With DFT (PBEsol), we obtain for orthorhombic LaAgO₃ (Ama2) (constrained to the LaCuO₃ lattice) a lowest zone-centre optic mode frequency (negative when imaginary) of 102.9 cm-1. With r2SCAN meta-GGA, we obtain for Zr2VFe3 (R-3m) (remark: doubtful) a lowest zone-centre optic mode frequency (negative when imaginary) of 154.0 cm-1. With PET-MAD-S 1.6 (machine-learned potential), we obtain for orthorhombic LaPd (Cmcm) a lowest zone-centre optic mode frequency (negative when imaginary) of 56.18 cm-1. With rVV10, we obtain for cinnabar-type HgO a lowest zone-centre optic mode frequency (negative when imaginary) of 37.30 cm-1. With r2SCAN meta-GGA, we obtain for rhombohedral Mg₂HgZn₂Te₅ (R3m) a lowest zone-centre optic mode frequency (negative when imaginary) of 18.01 cm-1. With DFT (PBEsol), we obtain for rhombohedral Al₄PAsSb₂ (R3m) a lowest zone-centre optic mode frequency (negative when imaginary) of 41.66 cm-1. With HSE06 hybrid DFT, we obtain for ZnAl3 (C2/m) a lowest zone-centre optic mode frequency (negative when imaginary) of 95.08 cm-1. Calculations on tetragonal ZrAgAu (I4mm) (constrained to the TiAgAu lattice) with DFT (PBEsol) yield a lowest zone-centre optic mode frequency (negative when imaginary) of 149.6 cm-1.